crystal; space group; system; method; result
Al4Te2Se3; C2/m; -; Eliashberg theory (on r2SCAN's linear response, with PBEsol's spin-orbit correction); "r2SCAN electronic specific heat coefficient γ, including any spin-orbit correction 7.39 mJ/(mol K²); anisotropic Eliashberg Tc with the r2SCAN functional (incl. SOC correction, if any) 0.8 K; electron-phonon coupling constant 0.49; T_c (isotropic Migdal–Eliashberg) 0.8 K; clean-limit London penetration depth (r2SCAN, with any spin-orbit correction) 65 nm; ξ_0 (clean limit, r2SCAN + any SOC correction) 848 nm"
dolomite-type SrSn(BO3)2; -; -; r2SCANh; ε_s 9
orthorhombic CdZn2S3; Cmc2_1; -; r2SCANh; "high-frequency relative permittivity 5.16; minimum optical phonon frequency at q = 0 58 1/cm; highest Γ-point phonon frequency including LO–TO splitting 341 1/cm"
cubic ZnIn2S4; Fd-3m; temperature: 900, bands: hse06, carriers: holes, doping: 19; strained cells' stresses (r2SCAN); P-wave modulus (AMSET input) 123 GPa